Computed values

With PET-OMAD-S+D3(BJ) (machine-learned potential), we obtain for trigonal SnPtS₄ [P3m1] (biaxially strained by -2% in the (0001) plane) (remark: doubtful: it relaxed to a cell whose proportions differ from the given one's by over 8%) a strain energy of 8.841 meV atom⁻¹ and an avg. in-plane stress (+ = tension) of -3.817 GPa.

With r2SCAN, we obtain for trigonal BaCd₂P₂ [P3̄m1] (biaxially strained by -3% in the (112̄0) plane) a strain energy of 18.29 meV atom⁻¹ and an avg. in-plane stress (+ = tension) of -3.876 GPa.

Calculations on trigonal CsCaSbCl₆ [P312] (biaxially strained by -0.5% in the (0001) plane) with optB88-vdW yield a strain energy of 0.128 meV atom⁻¹ and an avg. in-plane stress (+ = tension) of -0.115 GPa.

With PBEsol, we obtain for trigonal Ga₄Al₄Sb₅As₃ [P3m1] (biaxially strained by -0.75% in the (112̄0) plane) a strain energy of 1.120 meV atom⁻¹ and an avg. in-plane stress (+ = tension) of -0.881 GPa.